Computed values

According to PBEsol, a neutral Ge-on-Tl antisite (Ge<sub>Tl</sub>) in Tl<sub>2</sub>MnGeCl<sub>6</sub> (No. 148) (30-atom cell, from the pure elements) (remark: not the ground state) has an E<sub>f</sub> of 2.71 eV. At the r²SCAN+rVV10 level, a neutral Pd vacancy (V<sub>Pd</sub>) in K<sub>2</sub>PdF<sub>3</sub>Cl (No. 38) (28-atom cell) shows a total magnetic moment per cell of 0.000 μB and a maximum spin magnetic moment on a single atom of 0.534 μB. According to SevenNet-l3i5 (machine-learned potential), a neutral Ge vacancy (V<sub>Ge</sub>) in SnGeO<sub>4</sub> (No. 12) (36-atom cell, from the pure elements) has an E<sub>f</sub> of 10.20 eV. At the r²SCAN+D3(BJ) level, SbSe<sub>2</sub> (No. 12) (remark: doubtful) shows a direction-averaged hole mass m<sub>h</sub> (harmonic mean) of 0.493 mₑ. According to MS-PBEl, a (010)-oriented Mg<sub>2</sub>ZnSi surface (No. 38) (5.8 Å film) (remark: doubtful: it includes the strain energy of another functional's geometry) has a surface formation energy of 0.94 J m⁻². At the HSE06 level, a (110)-oriented Ag<sub>5</sub>Cu surface (No. 123) (6.0 Å film) (remark: doubtful) shows a density of states N(E) averaged over approximately E<sub>F</sub> ± 0.2 eV of 0.298 states/eV per atom. At the rVV10 level, a 2D form of HfNb<sub>2</sub>Se<sub>6</sub> (No. 12) (2 layers) shows a density of states N(E) averaged over approximately E<sub>F</sub> ± 0.2 eV of 0.615 states/eV per atom. At the r2SCAN level, Ir3Ni (I4/mmm) shows an a of 3.756 angstrom, a unit-cell edge length c of 7.583 angstrom, a theoretical density of 19.72 g/cm³, a mean NN distance of 2.656 angstrom and a min. internuclear distance of 2.656 angstrom.